Within r²SCAN+rVV10, a bilayer of α-In2Se3-type Ga2Se3 (fourfold side down) sliding from AbBcA BcCaB to AbBcA CaAbC stacking (sites lettered from the bottom, anions in capitals) (remark: not checked against measurements) is found to have a magnitude of the electrostatic potential step across a lone α-In2Se3-type Ga2Se3 layer on this lattice of 1.285 V, a change in the electrostatic potential rise from the vacuum below to the vacuum above of -20.2 mV, a switchable vertical polarization in 2D (half the absolute difference in areal dipole density between the two states) of 0.090 pC/m and an interlayer binding energy (in AbBcA BcCaB stacking) of 16.31 meV/Å².